[RPBE//r²SCAN+rVV10] AlN(10-10) with Al-NH2 and N-H surface groups, one on each top Al and N atom, reaction N-H* + AlHMe2 → N-AlMe2* + H2 (first ligand exchange), slab model with a 0.93 nm² lateral cell (remark: r2SCAN+rVV10 missed its lab check on barriers): surface reaction barrier from the adsorbed reactant, E_act = 0.79 eV, transition state energy with respect to the isolated reactants = 0.09 eV, reverse barrier from an intermediate = 0.22 eV
[RPBE//r²SCAN+rVV10] F/Ge(100)-(2×1) with F-Ge-Ge-F dimers, etch step (*Ge)2(*GeF)GeF + Cl2(g) → (*Ge)2GeClF + *GeClF (Cl2 breaking the Ge-Ge dimer bond), simulation box with 1.28 nm² in-plane area (remark: r2SCAN+rVV10 missed its lab check on barriers; a lower path may exist; a state is metallic, and so sensitive to the k-mesh): E(TS) − E(adsorbed reactants) = 1.02 eV, barrier height relative to the separated reactants = 1.16 eV, E_a,rev = 3.51 eV, overall forward barrier (maximum energy rise between any two states in reaction order) = 1.16 eV
[RPBE//r²SCAN+rVV10] unpassivated Re(0001) surface, reaction AlMe3 → AlMe2* + Me* (dissociative adsorption), slab model with a 1.05 nm² lateral cell (remark: r2SCAN+rVV10 missed its lab check on barriers): surface reaction barrier from the adsorbed reactant, E_act = -0.09 eV, transition state energy with respect to the isolated reactants = -0.44 eV, E_a,rev = 0.35 eV, max(E_j − E_i) over all states i and later states j of the reaction path = 0.00 eV
[HSE06-D3(BJ)//r²SCAN+rVV10] β-Ga2O3(010) slab with a fluorinated surface holding 11.6 F per nm², ligand transfer F* + TiBr4 → Br* + TiFBr3, which hands Br to a top Ga atom (originally bonded to 3 F and 2 O), periodic surface cell, 1.37 nm² in area (remark: r2SCAN+rVV10 missed its lab check on barriers; a higher saddle may lie on the way; the surface is metastable, as it has a lower form): forward activation barrier starting from the adsorbed reactant = 0.45 eV, TS energy relative to separated reactants = -1.17 eV, barrier for the reverse step, starting from the adsorbed products = 0.31 eV